Sr2La2CuMnO8 (space group P4/mmm) by hybrid DFT (HSE06) → theoretical E_gap 0.00 eV
monoclinic potassium lanthanum tetraphosphate (space group P2_1, no. 4) by hybrid DFT (HSE06) → theoretical E_gap 7.41 eV
rhombohedral Ca2 Pt3 Si1 (space group R-3m, no. 166) by hybrid DFT (HSE06) → theoretical E_gap 0.00 eV
hexagonal Ag1 Er1 Sn1 (space group P6_3mc, no. 186) by DFT (r2SCAN) (remark: 4f levels left out) → theoretical E_gap 0.00 eV